DFT results

At the r2SCAN+rVV10 level, the band of the O-H stretch of OH bonded to Si (one mode per cell) at the reacting site after the step O-H* + Hf(OMe)4 → O-Hf(OMe)3* + MeOH on (101) surface of α-cristobalite SiO₂ with 4.9 Q³ silanols/nm² (1.6 nm² surface cell) (remark: the product may have lower forms) shows a mean internuclear distance r of the bonds taking part in the stretch of 0.962 angstrom and a Cartesian harmonic force constant k coupling the two atoms along their bond of 49.6 eV/Å². At the DFT-PBEsol level, the band of the Si-O stretch of OH bonded to Si (one mode per cell) at the reacting site before the step O-H* + SiMe3(NMe2) → O-SiMe3* + HNMe2 on Si(100)-(2×1) with 0.5 ML OH and 0.5 ML H (one of each on every dimer, OH all on one side of the row) (1.2 nm² surface cell) shows a mean internuclear distance r of the bonds taking part in the stretch of 1.677 angstrom. At the r2SCAN+rVV10 level, the band of the N-H stretch of hydrogen-bonded NH2 bonded to two Si (the higher in wavenumber of 2 such; one mode per cell) at the reacting site before the step N-MoF5* + N2H4 → N-MoF4(NHNH2)* + HF (earlier: MoF6 binds at N-H and loses F as HF; one surface proton had also moved) on β-phase Si₃N₄ (0001) surface with areal densities of 6.0 NH₂/nm² and 6.0 NH/nm² (1.5 nm² surface cell) shows a mean internuclear distance r of the bonds taking part in the stretch of 1.044 angstrom, a Cartesian harmonic force constant k coupling the two atoms along their bond of 29.1 eV/Å² and a H···N hydrogen bond distance of 1.80 angstrom.